[rigid-ion Morse (force field)] high-temperature clinoenstatite (magnesium metasilicate): ΔE relative to Ibam = -70.20 meV/atom
[r²SCAN] CdI2-type silicon disulfide [#164] (remark: doubtful: it includes the strain energy of another functional's geometry): ΔE relative to Ibam = 133.6 meV/atom
[CHGNet 0.3.0+D3(BJ) (machine-learned potential)] beryllium chloride (BeCl₂) [#164]: ΔE relative to Ibam = 168.8 meV/atom
[LDA] silicon diselenide (SiSe₂) [#194]: ΔE relative to Ibam = 356.2 meV/atom